DFT results

MACE-MPA-0 (machine-learned potential) predicts that Co₂NiCu (P-6m2) has a VRH shear modulus G of 79.37 GPa, a VRH-averaged elastic modulus E of 208.7 GPa, a C11 of 317.1 GPa, a C12 of 162.0 GPa, a C13 of 96.37 GPa and a C33 of 346.8 GPa.
SevenNet-0 (machine-learned potential) predicts that RuNb₃O₈ (R-3) has a VRH shear modulus G of 65.17 GPa, a VRH-averaged elastic modulus E of 178.2 GPa, a C11 of 316.8 GPa, a C12 of 198.7 GPa, a C13 of 158.7 GPa and a C33 of 342.4 GPa.
SevenNet-0+D3(BJ) (machine-learned potential) predicts that ordered Zr₀.₅Ti₀.₅SSe (P3m1) has a VRH shear modulus G of 19.98 GPa, a VRH-averaged elastic modulus E of 52.30 GPa, a C11 of 114.6 GPa, a C12 of 38.06 GPa, a C13 of 22.63 GPa and a C33 of 51.27 GPa.
MACE-MPA-0 (machine-learned potential) gives NbCrCN (P3m1) a VRH shear modulus G of 114.0 GPa, a VRH-averaged elastic modulus E of 296.8 GPa, a C11 of 376.7 GPa, a C12 of 144.6 GPa, a C13 of 196.8 GPa and a C33 of 437.2 GPa.
PET-MAD-S 1.6 (machine-learned potential) predicts that ordered AlAs₀.₂₅Sb₀.₇₅ (Amm2) has a VRH shear modulus G of 29.03 GPa, a VRH-averaged elastic modulus E of 73.85 GPa, a Poisson's ratio (Hill) of 0.272, a Vickers hardness (empirical model) of 4.383 GPa, a longitudinal sound velocity v_l (polycrystalline) of 4.763 km s⁻¹ and a polycrystalline shear wave velocity of 2.665 km s⁻¹.
MACE-MPA-0 (machine-learned potential) predicts that ordered In₀.₅Ga₀.₅P₀.₅As₀.₅ (Pmm2) has a VRH shear modulus G of 28.99 GPa and a VRH-averaged elastic modulus E of 75.54 GPa.
PET-MAD-S 1.6+D3(BJ) (machine-learned potential) gives ordered Ta₀.₅Nb₀.₅P (Cc) a VRH shear modulus G of 102.1 GPa, a VRH-averaged elastic modulus E of 255.6 GPa, a Γ-point frequency of the computational cell's topmost phonon branch of 414.6 1/cm and a total energy with respect to the Pc-ordered phase of -1.333 meV per atom.
PET-OMAD-S (machine-learned potential) predicts that InGa2Sb3 (P3m1) has a VRH shear modulus G of 22.88 GPa, a VRH-averaged elastic modulus E of 58.62 GPa, a C11 of 79.29 GPa, a C12 of 28.35 GPa, a C13 of 24.30 GPa and a C33 of 89.13 GPa.
CHGNet 0.3.0 (machine-learned potential) predicts that infinite-layer CaFeO₂ (P4/mmm) has a VRH shear modulus G of 36.28 GPa, a VRH-averaged elastic modulus E of 94.99 GPa, a C11 of 191.7 GPa, a C12 of 89.57 GPa, a C13 of 29.98 GPa and a C33 of 113.5 GPa.
PET-OMAD-S (machine-learned potential) predicts that GeS (R3m) has a VRH shear modulus G of 31.39 GPa, a VRH-averaged elastic modulus E of 78.12 GPa, a C11 of 109.7 GPa, a C12 of 28.87 GPa, a C13 of 38.50 GPa and a C33 of 52.47 GPa.
PET-OMAD-S (machine-learned potential) predicts that YGaScN3 (Cm) has a VRH shear modulus G of 39.51 GPa and a VRH-averaged elastic modulus E of 108.1 GPa.
PET-MAD-S 1.6 (machine-learned potential) predicts that NbZr3Si2Ge2 (Pm) has a VRH shear modulus G of 81.76 GPa, a VRH-averaged elastic modulus E of 203.1 GPa, a Poisson's ratio (Hill) of 0.242, a longitudinal sound velocity v_l (polycrystalline) of 5.982 km s⁻¹, a polycrystalline shear wave velocity of 3.489 km s⁻¹ and a θ_D^el of 443.3 K.